DFT results

## tetragonal Zr₂Sn (P4/nmm, no. 129), (100) facet, 6.1 Å film
r²SCAN+rVV10 results
electronic density of states near the Fermi level (within about 0.2 eV): 1.254 states/eV per atom

## orthorhombic BaIrAs₂ (Cmcm, no. 63), (001) facet, 9.0 Å film
r²SCAN+D3(BJ) results
electronic density of states near the Fermi level (within about 0.2 eV): 0.540 states/eV per atom

## tetragonal CoCu₃Al (I4mm, no. 107), (110) facet, 7.5 Å film
PBEsol results
electronic density of states near the Fermi level (within about 0.2 eV): 0.734 states/eV per atom
electron spin polarization in an energy window around E_F: -45.16 %
maximum local spin moment: 1.777 μB

## VP4 (C2/m), (001) surface, 4.9 Å film
LDA results
electronic density of states near the Fermi level (within about 0.2 eV): 0.835 states/eV per atom

## tetragonal Cs₂IrClBr₅ (I4mm, no. 107), (100) facet, 11.0 Å film
LDA results
electronic density of states near the Fermi level (within about 0.2 eV): 0.946 states/eV per atom
electron spin polarization in an energy window around E_F: -58.35 %
maximum local spin moment: 0.569 μB

## tetragonal ZrMnPt₂ (I4̄m2, no. 119), (100) facet, 3.9 Å film
r²SCAN results
electronic density of states near the Fermi level (within about 0.2 eV): 0.515 states/eV per atom
electron spin polarization in an energy window around E_F: -12.52 %
maximum local spin moment: 4.340 μB

## hexagonal V₃Zn₃Al (P6₃/m, no. 176), (0001) facet, 10.9 Å film
GAM results
electronic density of states near the Fermi level (within about 0.2 eV): 0.802 states/eV per atom

## orthorhombic TaPd₆Cu₅ (Cmmm, no. 65), (010) facet, 5.9 Å film
r²SCAN results
electronic density of states near the Fermi level (within about 0.2 eV): 0.317 states/eV per atom

## tetragonal Ta₄Mo₅ (I4/mmm, no. 139), (110) facet, 13.6 Å film
r²SCAN+SOC results
electronic density of states near the Fermi level (within about 0.2 eV): 0.753 states/eV per atom

## MgAl₂B₆, (101̄0) slab, about 14 Å thick ({11-20} on the underlying hexagonal axes)
PBEsol results
electronic density of states near the Fermi level (within about 0.2 eV): 0.155 states/eV per atom

## La2AsSe (P4/mmm)
r²SCAN+SOC results
electronic density of states near the Fermi level (within about 0.2 eV): 0.380 states/eV per atom
average Fermi velocity: 6.691 10⁵ m/s

## L12 YPd3 (Pm-3m), (111) surface, 4.7 Å film
HSE06 results
electronic density of states near the Fermi level (within about 0.2 eV): 0.369 states/eV per atom